Within HSE06 at r²SCAN's lattice, a defect pair of a C interstitial defect and substitutional S in Si (defect charge +1, Cs point symmetry) is found to have a C-S bond distance at the defect in the 64-site cell with one k-point of 1.733 angstrom.

Within optB88-vdW, TiCp(NMe2)3 adsorbed on bare C54-TiSi2(001) (coverage 0.64 per nm², reacted: split into TiC6H18N3 (on Si and Ti) and C5H5 (on Ti), 5 Ti-C bonds opened and 1 Ti-H bond formed) (remark: not checked against measurements; the thin slab distorts; the surface is metastable, as it has a lower form; other products may be lower) is found to have a reactive adsorption energy relative to the gas-phase molecule (negative = exothermic) of -2.89 eV.

Within rev-vdW-DF2, the reaction Sc(CH3C(O)CHC(CH2)O)(acac)* → Sc(acac)* + CH3C(O)CHC(CH2)O* on Sc/Si-terminated ScSi(010) (axes c < a < b) (acac: acetylacetonate) (remark: this method puts whole depositions too far uphill) is found to have a ΔE_rxn (species adsorbed separately) of 1.77 eV.

An O atom (bonded to 1 In and 2 Ga; 2.80 Å from the defect) at an O vacancy holding two H (charge 0; as two H on metals; the missing O was bonded to 3 Ga; nearest metals Ga at 1.9 Å, Ga at 2.3 Å, Ga at 2.4 Å, Ga at 2.9 Å and Ga at 3.0 Å) in amorphous oxide of In and Ga in the atomic ratio 1:2 was studied in LAK on r²SCAN geometries (remark: such values missed their lab check; a learned potential made the glass), where its ¹⁷O quadrupole coupling constant (C_Q) equals 4.97 MHz.

Within PBEsol ΔSCF on r²SCAN+rVV10 geometries, a surface Ta atom (bonded to H and 3 N, and to C of the adsorbate; level with the adsorbate-free surface's top heavy atom; one of 2 alike) beside reacted EtSH (split into C2H5 (on Ta), S (on Ta) and H (on Ta)) on bare θ-TaN(0001), ending in Ta (adsorbed at an areal density of 1.12/nm²) (remark: its lab check passed, but had no case like this; the surface is metastable, as it has a lower form; its calibration, in a metal, may not carry over; other products may be lower) is found to have an EB(Ta 4f7/2) (EF = 0, calibrated to one experimental line) of 22.54 eV.

Within transition-state theory on r²SCAN+rVV10, the etch step *InCl + HCl(g) → *InCl-Cl + H (on 1 As), where Cl is shared with In (HCl splitting its H-Cl bond; once the site has reacted with 1 HCl) on clean InAs(110) surface (simulation box with 1.57 nm² in-plane area) (remark: not checked against measurements; a barrierless path may exist; the molecule first splits at other atoms) is found to have a log10 of the reaction rate per free site in s⁻¹ from the gas phase at 1 Torr and 600 °C of 4.7, a log10 of the first-order rate constant in s⁻¹ for crossing the barrier, starting from an intermediate, at 25 °C of 0.4, a log10 of the first-order rate constant in s⁻¹ for crossing the barrier, starting from an intermediate, at 250 °C of 5.5 and a log10 of the first-order rate constant in s⁻¹ for crossing the barrier, starting from an intermediate, at 600 °C of 8.2.

A K atom occupying a Ga lattice site in beta-Ga₂O₃ (C2/m) (Ga site in a shell of 6 O, mean radius 2.00 Å, charge states 0 and -1 with net moments of 0 μB and 1 μB respectively) was studied in HISS (remark: one charge is never the lowest (negative U); this method missed its lab check), where its acceptor ionization energy (0/−) equals 2.19 eV and its (0/−) thermodynamic transition level below the conduction band edge equals 3.20 eV.

Within PBEsol on HSE06 geometries, a Zn atom occupying a Sn lattice site in rutile SnO₂ (P4₂/mnm) (charge +1, spin 3/2, about Cs symmetry, nucleus: Sn with 6 O at 2.02 to 2.18 Å, 3.7 Å from the atom with the most spin, mean of 2 alike) (remark: a lower, rearranged state exists; not a gapped ground state in this method; the isotropic part lacks core polarization) is found to have an isotropic ¹¹⁹Sn hyperfine coupling constant A_iso of 67.0 MHz and an axial component b of the tin-119 hyperfine tensor (A∥ = A_iso + 2b) of 1.10 MHz.

An O atom (bonded to 1 In and 2 Ga at 1.80 to 2.20 Å) in amorphous 2:3:1 indium-gallium-zinc oxide (pristine structure from quench run 8) was studied in HSE06 on r²SCAN geometries (remark: such values missed their lab check; a learned potential made the glass), where its ¹⁷O quadrupole coupling constant (C_Q) equals 5.61 MHz.

Within DFT-r2SCAN, an O atom (bonded to 3 In and 2 Ga; 2.93 Å from the defect) at interstitial H (charge +1; as a hydroxyl; nearest metals Ga at 2.6 Å, In at 2.7 Å, In at 2.8 Å, In at 2.8 Å and Ga at 3.1 Å) in amorphous oxide of In and Ga in the atomic ratio 2:1 (remark: not checked against measurements; a learned potential made the glass; without the cell's charged background, about 0.2 eV higher per unit of positive charge; with the core hole its sign may differ) is found to have an O 1s binding energy shift in the initial-state approximation, relative to the O mean in the pristine film of 0.27 eV and an O 1s binding energy shift without final-state effects, relative to the same atom in the absence of the defect of 0.15 eV.

Within HSE06 on r²SCAN geometries, an H atom (neighbours Ga at 1.59 Å (which has 3 O), Ga at 1.78 Å (4 O); nearest O at 2.31 and 2.48 Å) at an O vacancy holding two H (charge 0; as two H on metals; the missing O was bonded to 3 Ga; nearest metals Ga at 1.7 Å, Ga at 1.9 Å, Ga at 2.0 Å, Ga at 3.2 Å and Zn at 3.2 Å) in amorphous Ga-Zn oxide (Ga:Zn = 5:1) (remark: such values missed their lab check, which had only other elements; a learned potential made the glass; includes a lasting rearrangement of the glass) is found to have a nuclear quadrupole coupling constant C_Q of ²H of 0.105 MHz and an asymmetry parameter of the nuclear quadrupole interaction of 0.12.

An In atom (neighbours O at 2.11, 2.15, 2.23, 2.23, 2.29 and 2.36 Å; nearest metal Ga at 3.15 Å; 3.82 Å from the defect) at an O vacancy (charge +2; the missing O was bonded to 1 In, 1 Ga and 1 Zn; nearest metals Ga at 1.9 Å, Zn at 2.0 Å, In at 2.6 Å, Ga at 3.3 Å and Ga at 3.3 Å) in amorphous 2:1:2 indium-gallium-zinc oxide was studied in LAK ΔSCF on r²SCAN geometries (remark: not checked against measurements; a learned potential made the glass; includes a lasting rearrangement of the glass; without the cell's charged background, about 0.2 eV higher per unit of positive charge), where its In 3d core-level shift (CLS) from the mean In binding energy in the pristine film equals 0.41 eV.

Within HSE06 ΔSCF, a C atom (bonded to 1 P at 1.82 Å and 3 Si at 1.89 to 1.98 Å; bonded to the added P; 1.3 Å into the 4H-SiC from the interface at the Si face (0001) of 4H-SiC) at a Si dangling bond (backed by three C) with P in place of the Si (charge +1; spin moment 1 μB; 0.9 Å into the 4H-SiC from the interface at the Si face (0001) of 4H-SiC) in a stack of SiO2 on the polar faces of 4H-SiC (remark: atoms' shifts narrowly missed their lab check; one small model of the interface; the mean of any spin-split line) is found to have a ΔEB(C 1s) relative to the mean EB inside the 4H-SiC without the defect of 1.56 eV.

Within HSE06 on r²SCAN geometries, an O atom (bonded to 2 In and 1 Ga; 3.11 Å from the defect) at an O vacancy (charge +2; the missing O was bonded to 2 In, 1 Ga and 1 Zn; nearest metals Zn at 2.2 Å, Ga at 2.3 Å, In at 2.5 Å, In at 2.5 Å and Ga at 3.2 Å) in amorphous 4:1:1 indium-gallium-zinc oxide (remark: such values missed their lab check; a learned potential made the glass; includes a lasting rearrangement of the glass) is found to have a ¹⁷O quadrupole coupling constant (C_Q) of 5.74 MHz.

Within DFT-r2SCAN, an unsupported nanowire of diameter 0.61 nm with its axis along [0001], made of Cu₂Al₃ (P3̄m1) (10 atoms per unit cell, composition Al₆Cu₄) (remark: partly reconstructed from the ideal cut) is found to have a Fermi-level density of states D(EF) after broadening (EF lying in the energy gap) of 0.0099 states/(eV atom).

HCHO(ads) → CH₂(ads) + O(ads) on Ru(0001) at a C₂H₅ precoverage of 5.9 nm⁻² (slab area 1.02 × 10⁻¹⁴ cm² per cell) was studied in harmonic transition-state theory on rev-vdW-DF2 (remark: this method missed its lab check on clean surfaces' barriers), where its log10 kf(200 °C) in s⁻¹ equals 4.2, its log10 kf(300 °C) in s⁻¹ equals 5.8 and its log10 kf(400 °C) in s⁻¹ equals 6.9.

Within r²SCAN+rVV10, a dangling bond of N3≡Ga• type near the SiO₂ interface with both polar faces of GaN (0.7 Å into the GaN from interface 1, the Ga face, (0001), of GaN against SiO2, total charge 0, reaction: Ga• + NH3 → Ga-NH2 + H) (remark: one path at one site in one model; the released atom ends up bonded, not free; only one step of a longer route, starting from an intermediate; not checked against measurements) is found to have an energy of the initial state with respect to the neutral dangling bond plus free NH₃ of -1.67 eV, an energy at the top of the minimum-energy path relative to the unreacted neutral dangling bond and isolated NH₃ of -0.27 eV and a final-state energy, EFS, with the bare neutral dangling bond and NH₃ in the gas phase as the energy zero of -0.59 eV.

Cleavage through a sheet of P on Fe sites in the (100) plane of Fe (Im-3m) (3.22 P per nm² or 1 per 4 primitive cells of the plane, neutral cell, cut between atomic planes 1.39 Å apart) was studied in RPBE on rescaled PBEsol geometries (remark: the same calculation in PBEsol missed its lab check), where its change in relaxed work of separation per P atom (bulk-to-surface segregation energy, negative if embrittling) equals -1.05 eV and its relative shift of the relaxed separation work from the pure-crystal value equals -11.7 %.

Within DFT-HSE06, Al on Hf's site next to La on Hf's site in HfZrO4 (Pc) (polar orthorhombic phase, Hf and Zr in alternate (001) planes, charge -1, spin 1/2, about C1 symmetry, nucleus: O with 1 Al at 1.88 Å, 1 Zr at 2.28 Å and 1 La at 2.60 Å, with the most spin) (remark: this charge is never the stable one) is found to have an isotropic hyperfine interaction with the oxygen-17 nucleus of -58.8 MHz, an anisotropic part b of the ¹⁷O hyperfine interaction (A∥ = a_iso + 2b) of -96.9 MHz, an electric quadrupole interaction constant eQV_zz/h of O-17 of -9.93 MHz, a nuclear quadrupole coupling asymmetry η of 0.58, a net unpaired spin inside the atomic Voronoi polyhedron of 0.622 electrons and a net s-electron spin within the atom's projector augmented-wave sphere of 0.012 electrons.

the reaction AlH(CH3)2* → AlH(CH3)* + CH3* on Al-terminated Al3Ti(110) precovered with 15.0 F per nm² (1.4 nm² cell) was studied in harmonic transition-state theory on rev-vdW-DF2 (remark: this method missed its lab check on clean surfaces' barriers; the surface itself rearranges; the layer rearranges into a lower form than its reference; the layer has a lower arrangement that the search missed; the barrier may be too high, as the path starts above the reactants' lowest state; the saddle has no imaginary mode on a rigid slab; the layer rearranges into a higher form than its reference, and a lower one may exist; may include a further rebuilding of the surface; the saddle is mainly another motion than the bond's breaking), where its lg(k_rev/s⁻¹) at 300 °C, site-normalised, unit coverages equals -13.7.

Within rev-vdW-DF2, H* on Si-terminated MnP-type RhSi(011), axes b < a < c, pre-covered by 8.8 I/nm² (slab area 1.58 × 10⁻¹⁴ cm² per cell) is found to have a shortest interfacial H–Rh bond, adsorbate H to surface Rh of 1.70 angstrom.

Within DFT-r2SCAN, the nearest metal to an H on metal at an O vacancy holding one H (charge -1; with two electrons trapped on metals) in amorphous 1:1:2 indium-gallium-zinc oxide (remark: such values missed their lab check; a learned potential made the glass; some sites may ionize in a larger cell; some sites include a lasting rearrangement of the glass; most sites are probably less stable than at charge +1) is found to have a ⁶⁷Zn nuclear quadrupole coupling constant C_Q (mean absolute value, 18 sites with Zn in that position) of 20.5 MHz, a minimum magnitude of the ⁶⁷Zn quadrupolar coupling constant C_Q over 18 sites where that atom is Zn of 10.8 MHz, an unsigned ⁶⁷Zn QCC (C_Q), max. over 18 Zn sites of 37.3 MHz and a ⁶⁷Zn NQCC (C_Q) magnitude scatter (1σ, N = 18 Zn sites) of 5.6 MHz.

Within DD-r²SCAN, a La vacancy defect in rhombohedral LaAlO₃ (μ_tot(q = -2) = 1 μB, μ_tot(q = -3) = 0 μB) is found to have a (2−/3−) thermodynamic transition level above the valence band edge of 1.26 eV and a (2−/3−) thermodynamic transition level below the conduction band edge of 4.99 eV.

Within HSE06 on r²SCAN geometries, a Zn atom (bonded to 4 O at 1.95 to 2.07 Å) in amorphous 1:1:4 indium-gallium-zinc oxide (pristine structure from quench run 6) (remark: such values missed their lab check; a learned potential made the glass; the sign means little, as η is near 1) is found to have a C_Q (e²qQ/h) of ⁶⁷Zn of 13.0 MHz.

Within PBEsol on HSE06 geometries, Zn on Al's site next to Zn on Al's site in α-Al2O3 (R-3c) (charge +1, spin 3/2, about C1 symmetry, nucleus: Zn with 6 O at 1.92 to 2.08 Å, part of the defect, 1.99 Å from the atom with the most spin) (remark: the ground state is unsure) is found to have a ⁶⁷Zn quadrupolar coupling constant CQ of -10.2 MHz and a net unpaired spin inside the atomic Voronoi polyhedron of 0.175 electrons.

A defect pair of a Ta atom occupying a Hf lattice site and a Sr atom occupying a Hf lattice site in m-HfO₂ (charge -1, atom: O with 1 Ta at 1.94 Å, 1 Hf at 1.99 Å and 1 Sr at 2.28 Å, 1.9 Å from the defect) was studied in HSE06 ΔSCF on r²SCAN geometries (remark: such values missed their lab check), where its O 1s core-level shift relative to the same site in the perfect crystal equals -0.25 eV and its O 1s XPS chemical shift vs. the mean of all oxygen sites in the defect-free crystal equals -0.51 eV.

Within r²SCAN on HSE06 geometries, Rh on Si's site in 4H-SiC (P63mc) (4H polytype, charge -1, spin 1, on the hexagonal site of Si, about Cs symmetry, nucleus: C with 4 Si at 1.87 to 1.89 Å, 4.77 Å from the atom with the most spin, mean of 4 alike) (remark: the ground state is unsure; in a test radical the isotropic part was over 25% off the all-electron value) is found to have a ¹³C isotropic hyperfine parameter a_iso of 8.17 MHz and a dipolar ¹³C hyperfine coupling constant T (A∥ = a_iso + 2T) of 0.92 MHz.

The Cu_Mo–P_Mo defect pair in Mo (Im3̄m) (108-site supercell, pair separation 4.45 Å, lattice-site separation 4.46 Å, 2 common host neighbors) was studied in PBEsol on rescaled r²SCAN geometries (remark: the same calculation in r2SCAN missed its lab check on indium's pairs in Cu and Ag; may not be converged with the k-mesh), where its Eb (positive if bound) equals 0.015 eV.

the gas-phase reaction Hf(CH3)2Cp2 + SiH3OSiOSiH3 → Hf(Si(CH3)(OSiH3)2)(CH3)Cp2 (second reactant: a molecular model of a twofold Si, which is a silylene; surface modeled: silica) was studied in ωB97M-V//ωB97X-D3(BJ) (remark: not checked against measurements), where its H(products) − H(reactants) at 298 K equals -158.9 kJ/mol, its Gibbs free energy of reaction at 100 °C and 1 bar equals -89.3 kJ/mol, its Gibbs free energy of reaction at 200 °C and 1 bar equals -69.3 kJ/mol, its Gibbs free energy of reaction at 300 °C and 1 bar equals -49.1 kJ/mol and its Gibbs free energy of reaction at 400 °C and 1 bar equals -29.0 kJ/mol.

Ti at the coincidence boundary between Ir (111) and hexagonal wurtzite AlN (0001̄) terminated by N (area per solute 0.77 nm², supercell with 4:3 surface cells, rotation angle 30°, in-plane strains in AlN of 1% and 1%) was studied in RPBE (remark: the same calculation in r2SCAN missed its lab check; an idealized interface, with no sites tried inside the AlN; the fracture surfaces are metastable), where its Rice-Wang change in work of separation per solute atom, solute on the Ir fracture surface (negative if embrittling) equals -1.41 eV.

Vacancy-assisted Be migration in OsAl (Pm3̄m) (substitutional on the Al site, paired with V_Al) was studied in RPBE on r²SCAN geometries (remark: the same calculation in r2SCAN missed its lab check; an upper bound), where its activation energy of diffusion at a fixed vacancy concentration equals 3.32 eV.

Within rev-vdW-DF2, CH₃CH₂I(ads) → CH₂CH₂I(ads) + H(ads) on Ir(111) at a PF₃ precoverage of 2.9 nm⁻² (slab area 1.03 × 10⁻¹⁴ cm² per cell) is found to have a carbon-hydrogen distance in the activated complex (bond being broken) of 1.47 angstrom, an imaginary frequency of the transition state (magnitude, rigid slab) of 874 cm⁻¹, a Q_ads^TS (Bader, net) of 0.35 e and a zero-point energy contribution to the forward activation barrier of -0.15 eV.